r²SCAN run on Ca2ZnO3 (Cmc21) finished: m*_DOS (electrons) = 0.42 m0, N_c at 300 K = 6.9e+18 cm⁻³, energy separation to the next conduction band = 1.64 eV, effective hole mass = 2.4 m0, m*_DOS,h = 15 m0, VB effective density of states at 300 K = 1.4e+21 cm⁻³
r²SCAN run on Pd₂Au₆Bi (#12) finished: n(Bi 6p) per atom summed over filled states = 3.1, mean energy of the filled bismuth 6p states measured from the Fermi level = -4.30 eV
r²SCAN run on Ni₂CoTe₂ (#72) finished: interband part of Im ε(ω) at a photon energy of 0.5 eV = 60, interband part of Im ε(ω) at a photon energy of 0.75 eV = 51, interband part of Im ε(ω) at a photon energy of 1 eV = 42, interband part of Im ε(ω) at a photon energy of 1.25 eV = 31, interband part of Im ε(ω) at a photon energy of 1.5 eV = 28, interband part of Im ε(ω) at a photon energy of 2 eV = 20
r²SCAN run on CaZn2Sn2 (C2/m) finished: stiffness coefficient c46 = -3.6 GPa
r2SCAN+rVV10 run on RbAg₂HfCl₈ (#2) finished: DOS at the Fermi level (SOC included) = 0.16 per eV per atom
r2SCAN+U run on LiFeAs₂O₇ (#5) finished: m*_DOS (electrons) = 30 m0, N_c at 300 K = 4.2e+21 cm⁻³, splitting between the lowest CB and the next like-spin CB = 0.03 eV, effective hole mass = 3.9 m0, m*_DOS,h = 10 m0, VB effective density of states at 300 K = 8.5e+20 cm⁻³
r²SCAN run on YAu₂ZnAl (#119) finished: V/N = 19 A^3/atom
r²SCAN run on CrFePd₆ (#123) (remark: metallic, and in good metals electrons carry most of the heat) finished: Pugh's ratio B/G = 2.77, longitudinal sound velocity = 4.92 km/s, shear-wave speed c_s = 2.43 km/s, average sound speed v_avg = 2.72 km/s, Debye temperature T_D = 332 K, lower limit of lattice thermal conductivity = 0.91 W/m-K
r²SCAN run on Ta₆Nb₃Au (#11) finished: plasma frequency = 3.19 eV, Fermi-surface rms average of v_F = 2.90 ×10⁵ m/s, ρ_0λ product = 15.6 ×10⁻¹⁶ Ω m², minimum plasma frequency = 2.51 eV, max. plasma freq. = 3.79 eV, resistivity–mean free path product along the best axis = 12.3 ×10⁻¹⁶ Ω m²
r2SCAN+rVV10 run on Ba₂Cu₂UTe₅ (#12) finished: m*_DOS (electrons) = 3.9 m0, N_c at 300 K = 2e+20 cm⁻³, splitting between the lowest CB and the next like-spin CB = 0.35 eV, effective hole mass = 0.79 m0, m*_DOS,h = 0.94 m0, VB effective density of states at 300 K = 2.3e+19 cm⁻³
r²SCAN run on V₅ZnAl₄ (#123) finished: V_zz at the Zn nucleus = -5.69 ×10²¹ V/m², EFG asymmetry (Zn) = 0.00, magnitude of the Zn quadrupole coupling constant = 16.8 MHz, position of the highest-frequency peak in the zinc NQR spectrum = 5.03 MHz
r²SCAN run on Zr₄CoGa (#124) finished: relative change in magnetic moment per unit volumetric strain, (dM/M)/(dV/V) = 3.65, incompressibility K = 113 GPa
r²SCAN run on Ti₄Pd₅ (#193) finished: n(Ti 3d) per atom summed over filled states = 2.8, mean energy of the filled titanium 3d states measured from the Fermi level = -2.00 eV, n(Pd 4d) per atom summed over filled states = 9.2, mean energy of the filled palladium 4d states measured from the Fermi level = -3.81 eV
r²SCAN run on BaNi₆P₂ (#123) finished: reflectance (λ = 450 nm) = 46 %, reflectance (λ = 550 nm) = 54 %, reflectance (λ = 633 nm) = 58 %, reflectance (λ = 650 nm) = 58 %
r²SCAN run on YPd7Sb2 (I4/mmm) finished: average volume of yttrium atoms by Bader partitioning = 13.2 Å^3, average volume of palladium atoms by Bader partitioning = 19.0 Å^3, average volume of antimony atoms by Bader partitioning = 19.1 Å^3
r²SCAN run on Nb₃Mn₂Ga₃ (#71) finished: formation energy from the elements = -0.2 eV/atom